Crystal; Space group; Functional; Distance to the next valence band [eV]
BaSrOSe; Pca21; r2SCAN+rVV10; 0.00
Ag2GeSeS2; Cmc21; DFT (r2SCAN); 0.03
Rb4SiTe4; P42/nmc; r2SCAN+rVV10; 0.00
KPb2InCl6; R3; r2SCAN+rVV10; 0.78
C15H19NO3S; P-1, No. 2; r2SCAN+rVV10; 0.15
AlNaSeS; Cc, No. 9; DFT (r2SCAN); 0.17
Zn2AsBr; I-42d, No. 122; r2SCAN+rVV10; 0.00
BiKIF3; C2/m, No. 12; DFT (r2SCAN); 0.19
Cu4Na2S3; C2/m, No. 12; DFT (r2SCAN); 0.21
defect chalcopyrite zinc indium telluride; -; r2SCAN+rVV10; 0.00
Ni3Rb2S4; P63/mmc, No. 194; DFT (r2SCAN); 0.00
orthorhombic perovskite lanthanum yttrium oxide; -; DFT (r2SCAN); 0.00